First-principles data

r2SCAN meta-GGA predicts that SrPt2Zn4 [P42/mnm] has a ΔH$_f$ of -0.63 eV/atom.